Calculated properties

Q: What does r²SCAN give for orthorhombic zinc thorium oxide (ZnThO3) (Pnma)?
A: The K0 is 162 GPa.

Q: What does r2SCAN+rVV10 give for hexagonal strontium phosphide (SrP) (P-62m)?
A: The computed electronic band gap is 0.73 eV.

Task: estimate the r2SCAN+rVV10 result for monoclinic magnesium zinc beryllium sulfide (MgZnBeS3) (Cm).
Answer: formation energy per atom -1.27 eV per atom

Task: estimate the r2SCAN+U result for O3-lithium chromite.
Answer: computed electronic band gap 3.47 eV

Q: What does r²SCAN give for a (110)-oriented surface of tetragonal barium cobalt ruthenium silicide (BaCo8RuSi4) (I4/mcm)?
A: The E_surf is 1.66 J/m².

Task: estimate the revTPSS result for tetragonal intermetallic FeRhAl2 (P4/mmm) (remark: the magnetic order is undecided).
Answer: largest site-resolved magnetic moment 0.54 Bohr magnetons, magnetization 0.11 T, spin polarization ratio at the Fermi energy (absolute value) 68 % and E(lowest non-FM order) − E(FM) 4 meV per magnetic atom

Task: estimate the r²SCAN result for trigonal calcium lanthanum nitride (Ca3La2N4) (P-3m1).
Answer: formation energy per atom -0.99 eV per atom

Q: What does r²SCAN give for TaNi2 (I4/mmm)?
A: The formation energy per atom is -0.32 eV per atom.

Q: What does r²SCAN give for orthorhombic technetium ruthenium antimonide (Tc5RuSb) (Cmce)?
A: The magnetic moment per atom is 0.00 μB/atom.

Q: What does r²SCAN give for orthorhombic intermetallic Nd2PdPb (Pnma)?
A: The cell volume per atom is 28.2 Å³ per atom.

Q: What does r2SCAN+rVV10 give for monoclinic zinc iron gold selenide (ZnFeAuSe3) (P21)?
A: The cell volume per atom is 22.6 Å³ per atom.

Task: estimate the r²SCAN result for orthorhombic CuBS2 (C222).
Answer: K0 123 GPa